First-principles data

According to r2SCAN meta-GGA, Cd2OBrF (C2/m, #12) has an E_form of -1.51 eV per atom.